First-principles data

O(2×1)/Mo(110) with threefold-hollow adsorption at θ_O = 0.5, surface Mo atom (bonded to 2 O and 10 Mo, and to Cl of the adsorbate; 1.1 Å below the adsorbate-free surface's top heavy atom) beside reacted SiHCl3 (split into Cl2HSi (on O) and Cl (on Mo)), 0.89 nm⁻² coverage; RPBE ΔSCF on r2SCAN+rVV10 geometries (remark: its lab check passed, but had no case like this; other products may be lower); core-level Mo 3d5/2 binding energy (from the Fermi level, calibrated to one measured line): 228.26 eV; core-level Mo 3d5/2 binding-energy shift (relative to the substrate's own line): 0.36 eV